Calculated properties

formula, space group, case, method, result
TaWSiGe, Pmm2, 1 + 1 superlattice, PBE, ρ 11.99 g/cm3; mean nearest-neighbour (NN) spacing 2.589 Å; cell parameter a 3.088 Å; unit-cell edge length b 7.621 Å; cell length c 5.477 Å; average distance from W to its 6 nearest neighbors 2.575 Å
HfTaZr₂Nb₂N₆, P3m1, "SL with (m, n) = (2, 2)", PBE, ρ 9.877 g/cm3; mean nearest-neighbour (NN) spacing 2.229 Å; cell parameter a 3.180 Å; cell length c 31.17 Å; average distance from Hf to its 6 nearest neighbors 2.243 Å; average distance from Ta to its 6 nearest neighbors 2.203 Å
NaLaSn₂O₆, P4/mmm, -, PBEsol, ρ 6.226 g/cm3; mean nearest-neighbour (NN) spacing 2.175 Å; cell parameter a 4.021 Å; cell length c 8.173 Å; average distance from Sn to its 6 nearest neighbors 2.037 Å
SrScSi₄, I-4m2, -, PBEsol, ρ 3.456 g/cm3; mean nearest-neighbour (NN) spacing 2.523 Å; cell parameter a 4.216 Å; cell length c 13.24 Å; average distance from Sc to its 12 nearest neighbors 3.116 Å
Mo2TiVSi4, Pmm2, -, PBEsol, ρ 5.922 g/cm3; mean nearest-neighbour (NN) spacing 2.534 Å; cell parameter a 2.907 Å; unit-cell edge length b 7.688 Å; cell length c 5.057 Å; average distance from Mo to its 10 nearest neighbors 2.689 Å
NbMoSe₂S₂, P-6m2, "SL with (m, n) = (2, 2)", PBE+D3(BJ), ρ 5.974 g/cm3; mean nearest-neighbour (NN) spacing 2.494 Å; cell parameter a 3.289 Å; cell length c 12.19 Å; average distance from S to its 3 nearest neighbors 2.462 Å; average distance from Se to its 3 nearest neighbors 2.526 Å
HfScV2Al4Sb4, C222, 2 + 2 superlattice, PBEsol, ρ 6.884 g/cm3; mean nearest-neighbour (NN) spacing 2.758 Å; cell parameter a 5.306 Å; unit-cell edge length b 9.263 Å; cell length c 18.07 Å; average distance from Sc to its 10 nearest neighbors 2.917 Å
In₂GaAlAs₂P₂, Pmm2, "SL with (m, n) = (1, 1)", LDA, ρ 4.764 g/cm3; mean nearest-neighbour (NN) spacing 2.430 Å; cell parameter a 4.030 Å; unit-cell edge length b 8.115 Å; cell length c 5.735 Å; average distance from As to its 4 nearest neighbors 2.509 Å
Li₂TaNbO₆, R3, "SL with (m, n) = (1, 1)", PBEsol, ρ 6.062 g/cm3; mean nearest-neighbour (NN) spacing 1.931 Å; cell parameter a 5.138 Å; cell length c 13.79 Å; average distance from Nb to its 6 nearest neighbors 1.992 Å; average distance from Ta to its 6 nearest neighbors 1.994 Å
Sn₂Pb₂S₂SeTe, Pm, "SL with (m, n) = (4, 4)", PBEsol, ρ 6.845 g/cm3; mean nearest-neighbour (NN) spacing 2.805 Å; cell parameter a 4.352 Å; unit-cell edge length b 4.208 Å; cell length c 24.45 Å; β angle of the conventional unit cell 92.10 degrees
ZrTiNb₂Si₄, Pmmn, "SL with (m, n) = (2, 2)", PBE, ρ 5.620 g/cm3; mean nearest-neighbour (NN) spacing 2.606 Å; cell parameter a 3.660 Å; unit-cell edge length b 4.662 Å; cell length c 15.14 Å; average distance from Ti to its 12 nearest neighbors 2.841 Å
BaSrHfSnO₆, R-3m, "SL with (m, n) = (2, 2)", r2SCAN, ρ 7.346 g/cm3; mean nearest-neighbour (NN) spacing 2.223 Å; cell parameter a 5.825 Å; cell length c 28.53 Å; average distance from Hf to its 6 nearest neighbors 2.062 Å; average distance from Sn to its 6 nearest neighbors 2.056 Å
AlGaCO, R3m, "SL with (m, n) = (1, 1)", PBEsol, ρ 4.336 g/cm3; mean nearest-neighbour (NN) spacing 1.930 Å; cell parameter a 3.244 Å; cell length c 15.72 Å; average distance from Ga to its 4 nearest neighbors 2.018 Å; average distance from Al to its 4 nearest neighbors 1.953 Å
Ta2Nb2C2TeS, Pmm2, 1 + 1 superlattice, PBE, ρ 10.13 g/cm3; mean nearest-neighbour (NN) spacing 2.396 Å; cell parameter a 3.108 Å; unit-cell edge length b 3.237 Å; cell length c 11.92 Å; average distance from Te to its 6 nearest neighbors 2.830 Å
Mg₂AuAgZnCd, P3m1, "SL with (m, n) = (2, 2)", PBE, ρ 7.798 g/cm3; mean nearest-neighbour (NN) spacing 2.791 Å; cell parameter a 4.672 Å; cell length c 11.97 Å; average distance from Zn to its 11 nearest neighbors 2.926 Å; average distance from Cd to its 11 nearest neighbors 3.008 Å
ordered Zn₀.₅Cd₀.₅Te, P3m1, "SL with (m, n) = (3, 3)", PBE, ρ 5.470 g/cm3; mean nearest-neighbour (NN) spacing 2.747 Å; cell parameter a 4.510 Å; cell length c 22.39 Å; average distance from Zn to its 4 nearest neighbors 2.722 Å; average distance from Cd to its 4 nearest neighbors 2.830 Å